Computed values

Calculations on a (001) slab of barite-type KO4Cl (10.9 Å thick) with PBE+D3(BJ) yield an EA of 1.9 eV. Calculations on a (11-20) slab of Mg2AsCl [R3m, no. 160] (10.9 Å thick) with HSE06 yield an EA of 3.5 eV. Calculations on a 2D sheet of MgPb3I8 [P2/m, no. 10] (2 monolayers) with PBE+D3(BJ) yield an EA of 3.6 eV. Calculations on a (11-20) slab of A-type Y2O3 [P-3m1, no. 164] (11.0 Å thick) with LDA yield an EA of 1.9 eV. Experiment gives Y2O3 (Ia-3) an electron affinity of 1.84 eV.